Simulation summary

At the DFT (r2SCAN) level, MnP-type chromium monophosphide (remark: doubtful: it includes the strain energy of another functional's geometry) shows a formation energy from the elements of -0.41 eV/atom. Experiment gives CrP (Pnma) a formation enthalpy of -106.7 kJ/mol, or -0.5529 eV/atom (298 K).
According to DFT-PBE, MoTaN2 in No. 164 has a formation energy from the elements of -0.68 eV/atom.